Simulation summary

DFT (PBEsol) gives Hf₂ZrGeO₈ in C2/m a ⟨d_NN⟩ (Ge site, 8-fold coordination) of 2.133 Å.